Calculations on amorphous As3Se7 with r²SCAN with HSE06's shift (remark: a learned potential made the glass; this method failed a lab check: Tauc gap, between like materials) yield a theoretical Tauc gap of 1.497 eV.

With r²SCAN with HSE06's shift, we obtain for amorphous Te-Sb-Ge-Se (29 at.% Sb, 27 at.% Ge and 8 at.% Se, balance Te) (remark: a learned potential made the glass; this method failed a lab check: Tauc gap, between like materials) a theoretical Tauc gap of 0.336 eV.

Calculations on amorphous P14Se86 with r²SCAN with HSE06's shift (remark: a learned potential made the glass; this method failed a lab check: Tauc gap, between like materials) yield a theoretical Tauc gap of 1.444 eV.

With r²SCAN with HSE06's shift, we obtain for amorphous aluminum titanium zirconium bismuth oxide (Al0.52Ti0.26Zr0.13Bi0.09O1.695) (remark: a learned potential made the glass) a theoretical Tauc gap of 4.295 eV and a refractive index at a wavelength of 633 nm of 2.035.